Pt₅Hg₃ (P4/mmm, no. 123), interstitial boron atom | DFT-r2SCAN | binding energy E_b of one inserted B atom 1.74 eV | change in cell volume induced by one extra boron atom 9.1 Å^3
Pt5Cd3 (I4/mmm), interstitial B | DFT-r2SCAN | binding energy E_b of one inserted B atom 1.70 eV | change in cell volume induced by one extra boron atom 8.8 Å^3 | change in total magnetization of the cell upon insertion of one B atom 0.00 μ_B
Ca₄La₆IrPd₃₉Al₁₀ (Pmmm, no. 47), interstitial boron atom | DFT-r2SCAN | binding energy E_b of one inserted B atom 3.22 eV | change in cell volume induced by one extra boron atom 6.1 Å^3
CaPd₆Ag (P4/mmm, no. 123), interstitial boron atom | BEEF-vdW | binding energy E_b of one inserted B atom 1.68 eV | change in cell volume induced by one extra boron atom 7.5 Å^3 | change in total magnetization of the cell upon insertion of one B atom 0.00 μ_B